Calculated properties

GaAlBP3 (Cm) was studied in DFT-PBEsol, where its bulk elastic modulus equals 104 GPa.

intermetallic HfPdNiAl (P-3m1) was studied in RPA@r²SCAN, where its formation energy per atom equals -0.70 eV/atom.